First-principles data

Sc6Zn2CO (Fm-3m, no. 225)
functional: HSEsol
remark: doubtful: the cell and its end members may not have kept one structure
mixing enthalpy with respect to Pm-3m Sc3ZnO and Pm-3m Sc3ZnC: -56.70 meV atom⁻¹